Calculated properties

| Compound | Theory | Remark | Result |
|---|---|---|---|
| F-43m ZnSe(110) on I-42d MgGeP2(101), fit 2 | r²SCAN+rVV10 | - | W_sep 0.706 J m-2; minimum interfacial distance 2.31 Å; interface dipole (ID) 0.748 eV |
| tetragonal K₂PdCl₄(100) on a tetragonal CuInSe₂(101) substrate | r²SCAN+rVV10 | - | W_sep 0.181 J m-2; minimum interfacial distance 3.23 Å; interface dipole (ID) -0.836 eV |
| rhombohedral RbTmO₂(0001) on a cubic BaSnO₃(110) substrate | r²SCAN+rVV10 | - | W_sep 0.541 J m-2; minimum interfacial distance 2.81 Å; interface dipole (ID) -3.04 eV |
| orthorhombic Sb₂S₃(100) on a cubic CdTe(110) substrate | r²SCAN+rVV10 | - | W_sep 0.206 J m-2; minimum interfacial distance 2.87 Å; interface dipole (ID) -0.109 eV |
| tetragonal Bi₂OS₂(001) on a cubic SrTiO₃(100) substrate, fit 2 | r²SCAN+rVV10 | - | W_sep 0.497 J m-2; minimum interfacial distance 2.86 Å; interface dipole (ID) -0.0261 eV |
| Fm-3m LiBr(110) on Pbca HfO2(010) | r²SCAN+rVV10 | - | W_sep 1.35 J m-2; minimum interfacial distance 1.84 Å; interface dipole (ID) 0.322 eV |
| tetragonal Ba₂SnO₄(001) on a cubic SrSe(100) substrate | r²SCAN+rVV10 | - | W_sep 0.381 J m-2; minimum interfacial distance 2.52 Å; interface dipole (ID) -1.09 eV |
| Cmcm NiB(010) on P42/nmc ZrO2(001) | r²SCAN+rVV10 | this method failed a lab check: work of separation | W_sep 0.655 J m-2 |